Computed values

formula & functional & remark & k$_{hop}$ per path along the easiest direction (T = 25 °C) [s⁻¹] & k$_{hop}$ per path along the easiest direction (T = 100 °C) [s⁻¹] & k$_{hop}$ per path along the easiest direction (T = 250 °C) [s⁻¹] & k$_{hop}$ per path along the easiest direction (T = 400 °C) [s⁻¹] \\
\hline
Al/Rh(111) (single adatom, 1.5% biaxial tensile strain) & transition-state theory on RPBE with PBEsol's prefactor & not checked against measurements & 1.4e+09 & 6.9e+09 & 4.4e+10 & 1.2e+11 \\